DFT results

According to LDA, Fe5Al3 in Cmmm has a calculated band gap of 0.00 eV.
At the r²SCAN+D3(BJ) level, C<sub>8</sub>H<sub>8</sub>O<sub>2</sub>Te<sub>2</sub> in No. 2 (at 3 GPa) shows a lattice constant a of 3.518 Å, a lattice constant b of 5.599 Å, a lattice constant c of 10.09 Å, a density of 3.321 g/cm³, a mean distance to the nearest neighbour of 1.244 Å and a shortest distance from O to its first shell of neighbours of 1.253 Å.
At the GW (G₀W₀@r²SCAN) level, GeSi5N8 in I-4 shows a calculated band gap of 5.35 eV.
At the TASK level, In<sub>4</sub>NPBi<sub>2</sub> in No. 156 shows a calculated band gap of 0.00 eV.
At the LDA level, AgKGe<sub>2</sub>H<sub>6</sub> in No. 6 (remark: doubtful: it relaxed to a cell whose proportions differ from the given one's by over 8%) shows a formation energy of -0.02 eV per atom.
At the r²SCAN+D4 level, C<sub>8</sub>H<sub>8</sub>N<sub>2</sub>O<sub>2</sub> in No. 15 (at 3 GPa) shows a calculated band gap of 2.45 eV.
According to r2SCAN, Ru2V2CN3 in Cmmm (on the lattice of Ti2V2CN3) has a density of states within about 0.2 eV of the Fermi level of 0.730 states/eV per atom.
At the PET-OMat-S (machine-learned potential) level, Cu<sub>5</sub>Ru<sub>6</sub>Co in No. 71 shows a bulk modulus of 202 GPa.
According to r2SCAN, Zn<sub>3</sub>Lu<sub>2</sub>Si in No. 69 (keeping the Sc<sub>2</sub>Zn<sub>3</sub>Si lattice) has a density of states within about 0.4 eV of the Fermi level of 0.436 states/eV per atom.
At the revM11 level, C<sub>11</sub>H<sub>12</sub>FAtN<sub>4</sub>O<sub>3</sub> in No. 1 shows a calculated smallest direct gap of 9.402 eV.
According to MACE-MPA-0 (machine-learned potential), AlZn<sub>2</sub>AgTe<sub>4</sub> in No. 121 has a shear modulus (Hill average) of 17.00 GPa, a Young's modulus (Hill average) of 44.83 GPa, an elastic constant C11 of 54.72 GPa, an elastic constant C12 of 33.87 GPa, an elastic constant C13 of 34.66 GPa and an elastic constant C33 of 54.43 GPa.
According to r2SCAN, In<sub>2</sub>CaSiO<sub>6</sub> in No. 9 has a lattice constant a of 10.78 Å, a lattice constant b of 9.129 Å, a lattice constant c of 5.585 Å, a density of 5.003 g/cm³, a mean distance to the nearest neighbour of 1.897 Å and a β of the conventional cell of 108.0 °.
According to PBEsol, Zr2ScFe2Cu in I4mm (+1.2% biaxial strain in the (110) plane) has a density of states within about 0.4 eV of the Fermi level of 0.748 states/eV per atom, an energy relative to the unstrained cell of 3.274 meV/atom and a mean in-plane stress, positive in tension of 2.989 GPa.
At the HSE06+D3 level, C2N4O4Te3 in C2/c (+1% uniaxial strain along [100]) shows a lattice constant a of 14.48 Å, a lattice constant b of 9.131 Å, a lattice constant c of 9.209 Å, a density of 3.553 g/cm³, a mean distance to the nearest neighbour of 1.506 Å and a shortest distance from N to its first shell of neighbours of 1.226 Å.
At the TM level, Ti<sub>3</sub>Y<sub>5</sub>N<sub>8</sub> in No. 166 (ordered, space group C2/m, 50% unlike pairs) (remark: doubtful: it includes the strain energy of another functional's geometry) shows a formation energy of -1.72 eV per atom.
According to OFR2, TiWRu3Al3 in Pmm2 has a formation energy of -0.29 eV per atom.